Calculated properties

crystal & space group & method & result \\
\hline
nickel tungstate & No. 14 & r²SCAN+U & magnitude of m$_{s}$(Ni) with SOC 1.69 Bohr magnetons \\
SnRu$_{2}$Mg$_{2}$ & No. 127 & DFT (r2SCAN) & magnitude of m$_{s}$(Ru) with SOC 0.30 Bohr magnetons; total spin moment (SOC included) 0.58 μB per formula unit \\
Eu2H2ICl & P4mm & DFT (r2SCAN) & magnitude of m$_{s}$(Eu) with SOC 6.68 Bohr magnetons; total spin moment (SOC included) 13.96 μB per formula unit \\
PuIn$_{2}$CsCl$_{6}$ & No. 5 & r²SCAN+U & magnitude of m$_{s}$(Pu) with SOC 4.55 Bohr magnetons; total spin moment (SOC included) 4.85 μB per formula unit \\
MnLa$_{6}$Sb$_{15}$ & No. 44 & r²SCAN+rVV10 & magnitude of m$_{s}$(Mn) with SOC 3.82 Bohr magnetons; total spin moment (SOC included) 3.97 μB per formula unit \\
Sn$_{2}$CrHf$_{6}$ & No. 189 & DFT (r2SCAN) & magnitude of m$_{s}$(Cr) with SOC 2.37 Bohr magnetons \\
YbNbP$_{2}$O$_{8}$ & No. 12 & DFT (r2SCAN) & magnitude of m$_{s}$(Yb) with SOC 0.30 Bohr magnetons; magnitude of m$_{s}$(Nb) with SOC 0.67 Bohr magnetons; total spin moment (SOC included) 1.11 μB per formula unit \\
NpTlF$_{5}$ & No. 71 & r²SCAN+U & magnitude of m$_{s}$(Np) with SOC 2.42 Bohr magnetons \\
NpMgTlBr$_{6}$ & No. 163 & r²SCAN+rVV10 & magnitude of m$_{s}$(Np) with SOC 3.63 Bohr magnetons; total spin moment (SOC included) 3.88 μB per formula unit \\
IrRb$_{3}$O$_{4}$ & No. 139 & DFT (r2SCAN) & magnitude of m$_{s}$(Ir) with SOC 0.62 Bohr magnetons; magnitude of m$_{s}$(O) with SOC 0.21 Bohr magnetons \\
PuUBa$_{2}$S$_{6}$ & No. 14 & r²SCAN+rVV10 & magnitude of m$_{s}$(U) with SOC 1.19 Bohr magnetons; magnitude of m$_{s}$(Pu) with SOC 4.38 Bohr magnetons; total spin moment (SOC included) 5.76 μB per formula unit \\
double perovskite WMgGdNaO$_{6}$ & - & DFT (r2SCAN) & magnitude of m$_{s}$(Gd) with SOC 6.83 Bohr magnetons \\
Ir$_{8}$Rh$_{2}$Fe & No. 12 & DFT (r2SCAN) & magnitude of m$_{s}$(Fe) with SOC 3.17 Bohr magnetons \\
NaBa3NpO6 & R-3c & DFT (r2SCAN) & magnitude of m$_{s}$(Np) with SOC 1.69 Bohr magnetons; total spin moment (SOC included) 1.88 μB per formula unit \\
SnCoCaO$_{4}$ & No. 74 & r²SCAN+U & magnitude of m$_{s}$(Co) with SOC 2.63 Bohr magnetons \\
SnCoMgF$_{6}$ & No. 149 & r²SCAN+U & magnitude of m$_{s}$(Co) with SOC 2.64 Bohr magnetons \\
NpNa$_{3}$Br$_{6}$ & No. 14 & r²SCAN+U & magnitude of m$_{s}$(Np) with SOC 3.64 Bohr magnetons; total spin moment (SOC included) 3.88 μB per formula unit \\
PuCe$_{2}$K$_{2}$S$_{6}$ & No. 12 & r²SCAN+rVV10 & magnitude of m$_{s}$(Ce) with SOC 0.67 Bohr magnetons; magnitude of m$_{s}$(Pu) with SOC 4.33 Bohr magnetons; total spin moment (SOC included) 5.81 μB per formula unit \\
CsIrNbO6 & Imma & DFT (r2SCAN) & magnitude of m$_{s}$(Ir) with SOC 0.89 Bohr magnetons \\
InPt$_{8}$Fe$_{2}$ & No. 12 & DFT (r2SCAN) & magnitude of m$_{s}$(Fe) with SOC 3.44 Bohr magnetons; total spin moment (SOC included) 8.40 μB per formula unit \\
tricobalt tellurate & No. 146 & r²SCAN+U & magnitude of m$_{s}$(Co) with SOC 2.58 Bohr magnetons \\
CrTlGe$_{2}$Cl$_{8}$ & No. 147 & r²SCAN+U+rVV10 & magnitude of m$_{s}$(Cr) with SOC 2.71 Bohr magnetons; total spin moment (SOC included) 3.00 μB per formula unit \\
SrCrReO6 & P312 & r²SCAN+U & magnitude of m$_{s}$(Cr) with SOC 2.37 Bohr magnetons \\
InIrCoSc & No. 216 & DFT (r2SCAN) & magnitude of m$_{s}$(Co) with SOC 1.44 Bohr magnetons \\